{"compound": "NiSe", "space_group": "P6₃/m", "system": "(0001) surface plane, 7.5 Å thick film", "method": "DFT (LDA)", "calculated bandgap [eV]": 0.00}
{"compound": "YFeC", "space_group": "P4₂/mmc", "system": "Sr_Y, site fraction 1/8", "method": "DFT (r2SCAN)", "energy of substitution [eV]": 2.18}
{"compound": "wurtzite-derived Zn₂PN₃", "system": "Sb_N (next to 1 P), site fraction 1/18", "method": "DFT (LDA)", "remark": "doubtful: it includes the strain energy of another functional's geometry", "energy of substitution [eV]": 6.40}
{"compound": "Pd₃CuGa₂", "space_group": "P4/mmm", "system": "(1 1 0) surface plane, 4.4 Å thick film", "method": "DFT (r2SCAN)", "surface energy γ [J m⁻²]": 1.09}
{"compound": "NaO", "space_group": "P6₃/mmc", "system": "N_O, site fraction 1/16", "method": "optB88-vdW", "calculated max. energy gap near E_F [eV]": 0.621, "calculated gap between the highest occupied and lowest unoccupied levels [eV]": 0.000}
{"compound": "FrVTe₂", "space_group": "C2/c", "method": "hybrid DFT (HSE06)", "formation energy per atom [eV/atom]": -0.89}
{"compound": "Mg₂CuInSe₄", "space_group": "Cm", "system": "Sn_In, site fraction 1/6", "method": "hybrid DFT (HSE06)", "remark": "doubtful: it includes the strain energy of another functional's geometry", "energy of substitution [eV]": 1.44}
{"compound": "La₄AlIn₃O₄", "space_group": "I4mm", "method": "N12", "D(E) averaged from about 0.4 eV below to about 0.4 eV above E_F [states/eV per atom]": 0.452, "ΔE_mix vs. P4/nmm LaInO and P4/nmm LaAlO [meV per atom]": 6.245}
{"compound": "LiIrSn4", "space_group": "Fmmm", "system": "Cu substituting for Li, 1 in 4", "method": "DFT (LDA)", "remark": "doubtful: it includes the strain energy of another functional's geometry", "energy of substitution [eV]": 1.40}
{"compound": "RbNa2H3", "space_group": "Immm", "method": "SOGGA", "calculated lowest direct bandgap [eV]": 2.909}
{"compound": "Hf₂CSe", "space_group": "R3m", "system": "Mo_Hf (site 1 of 2), site fraction 1/14", "method": "hybrid DFT (HSE06)", "D(E) averaged from about 0.4 eV below to about 0.4 eV above E_F [states/eV per atom]": 0.185}
{"compound": "LiNbO3-type MgTiO3", "space_group": "R3c", "method": "DFT-PBEsol", "stiffness matrix element C13 [GPa]": 97.77, "stiffness matrix element C33 [GPa]": 265.2, "stiffness matrix element C44 [GPa]": 73.32, "Poisson's ratio (Voigt–Reuss–Hill average)": 0.289}
{"compound": "TiSiSb", "space_group": "P4/nmm", "system": "(1 0 0) surface plane, 9.0 Å thick film", "method": "DFT (r2SCAN)", "calculated bandgap [eV]": 0.00}
{"compound": "SrRhGe3", "space_group": "I4mm", "method": "DFT-PBEsol", "cell volume per atom [Å3/atom]": 19.7}
{"compound": "Be₁₇Zr₂", "space_group": "R3̄m", "system": "neutral V_Be (12-fold site), 38 atoms/cell", "method": "v2-sregTM", "D(E) averaged from about 0.4 eV below to about 0.4 eV above E_F [states/eV per atom]": 0.193}
{"compound": "Fr₂N₂Br", "space_group": "C2/m", "system": "(0 1 0) surface plane, 9.9 Å thick film", "method": "DFT (r2SCAN)", "remark": "doubtful: the gap is so narrow that the bands may be crossed or inverted", "calculated bandgap [eV]": 0.02}
{"compound": "Ca₃Mg₂In₃", "space_group": "Immm", "system": "(1 0 0) surface plane, 11.7 Å thick film", "method": "r2SCAN+D3(BJ)+SOC", "D(E) averaged from about 0.2 eV below to about 0.2 eV above E_F [states/eV per atom]": 0.574}
{"compound": "InGa3Sb4", "space_group": "R3m", "system": "neutral Sb vacancy (site 8 of 8), 48-atom cell, from the pure elements", "method": "DFT (LDA)", "remark": "doubtful: it includes the strain energy of another functional's geometry", "E_f [eV]": 3.25}
{"compound": "Hf2AlGe4", "space_group": "P-4m2", "method": "hybrid DFT (HSE06)", "D(E) averaged from about 0.4 eV below to about 0.4 eV above E_F [states/eV per atom]": 0.224}
{"compound": "rhombohedral LaGaO3", "space_group": "R-3c", "measured": "LaGaO3 (orthorhombic perovskite, Pnma): band gap = 4.4 eV", "method": "PBE0", "calculated max. energy gap near E_F [eV]": 6.241, "calculated gap between the highest occupied and lowest unoccupied levels [eV]": 6.241}
{"compound": "Ti₂Mo₃S₁₀", "space_group": "Cm", "method": "rVV10", "remark": "without LO-TO splitting", "ω_max(Γ) [cm^-1]": 402}
{"compound": "MoRh₂", "space_group": "Pnma", "system": "(1 0 0) surface plane, 9.4 Å thick film", "method": "r2SCAN+D3(BJ)", "D(E) averaged from about 0.2 eV below to about 0.2 eV above E_F [states/eV per atom]": 0.948}
{"compound": "SrW₂O₆", "space_group": "C2/m", "system": "(0 1 0) surface plane, 4.4 Å thick film", "method": "hybrid DFT (HSE06)", "calculated bandgap [eV]": 3.76}
{"compound": "PtNi₃Si₄", "space_group": "P2₁/m", "system": "Sn_Si (next to 6 Ni and 2 Si), site fraction 1/16", "method": "DFT (r2SCAN)", "D(E) averaged from about 0.4 eV below to about 0.4 eV above E_F [states/eV per atom]": 0.281}